Simulation summary

Within r2SCAN+rVV10, HCoOCl(11-20) (P63mc, no. 186) (8.2 Å thick layer) (remark: doubtful: it includes the strain energy of another functional's geometry) is found to have a surface energy of 0.51 J/m2.

MoCo8 (I4/mmm, no. 139) was studied in BEEF-vdW (remark: doubtful), where its density of states within about 0.2 eV of the Fermi energy equals 1.232 states/eV per atom, its spin polarisation near the Fermi level equals -60.26 % and its maximum spin magnetic moment on a single atom equals 1.321 μB.

A neutral platinum vacancy (V_Pt) (site 4 of 4) in YPt9Ga2 (P4/mmm, no. 123) (calculated in a cell of 24 atoms) was studied in r2SCAN+SOC, where its density of states within about 0.4 eV of the Fermi energy equals 0.561 states/eV per atom.

Within HSE06, Rb2N3I (P4/mbm) is found to have a calculated bandgap energy of 5.11 eV.

Within r²SCAN, Ti2PtAl3(010) (Cmmm, no. 65) (12.0 Å thick layer) is found to have a density of states within about 0.2 eV of the Fermi energy of 0.738 states/eV per atom.

Within PET-OMAD-S (machine-learned potential), a neutral sulfur vacancy (V_S) (site 1 of 3) in a sheet of PtNb2S6 (27-site supercell, all Δμ = 0 relative to the elemental phases) is found to have a formation energy of 2.38 eV.

The (100) surface of SnGe5 (Cmc21) (12.3 Å film, hydrogen-capped) was studied in TM, where its electron affinity χ equals 3.48 eV.

Within r²SCAN, YZr2Co9 (R3m, no. 160) is found to have a density of states within about 0.4 eV of the Fermi energy of 0.993 states/eV per atom, a spin polarisation near the Fermi level of -49.03 % and a maximum spin magnetic moment on a single atom of 1.664 μB.

Within LDA, NbRh (P4/mmm, no. 123) is found to have a density of states within about 0.2 eV of the Fermi energy of 0.827 states/eV per atom and a mean Fermi speed of 6.085 10⁵ m/s.

Within rVV10, a 2D form of SnMoSe4 (Cm, no. 8) (1-layer slab) is found to have an enthalpy of formation of -0.11 eV per atom.

Within PBEsol, Cd4ZnSSe4(11-20) (R3m, no. 160) (6.3 Å thick layer) is found to have an electron affinity χ of 4.10 eV.

Within r2SCAN+rVV10, a neutral gold vacancy (V_Au) (next to 8 Au, 4 Hf and 2 Zr) in HfZrAu2 (P4mm, no. 99) (calculated in a cell of 32 atoms) is found to have a density of states within about 0.4 eV of the Fermi energy of 0.511 states/eV per atom.

Iodine incorporated on the sulfur sublattice (I_S) (site 3 of 5) in Hf3S5Te (P3m1, no. 156) (1 in every 20 substituted) was studied in LDA, where its density of states within about 0.4 eV of the Fermi energy equals 0.278 states/eV per atom.

Within BEEF-vdW, the (10-10) surface of Y2Pt3Cu (P63/mmc) (9.4 Å film) (remark: doubtful: it includes the strain energy of another functional's geometry) is found to have a surface energy of 1.53 J/m2.

Within r²SCAN, selenium incorporated on the bromine sublattice (Se_Br) (site 2 of 2) in Ca4PAsBr2 (P2/m, no. 10) (1 in every 8 substituted) is found to have a unit-cell parameter a of 7.423 Å, a lattice parameter b of 4.201 Å, a lattice parameter c of 7.459 Å, an average distance from the dopant site to its 6 nearest neighbors of 3.035 Å and a relative change in volume per atom of -1.164 %.

Within PET-OMat-S (machine-learned potential), Zr3Cr2N5(100) (C2/m, no. 12) (13.1 Å thick layer) is found to have a surface energy of 1.80 J/m2.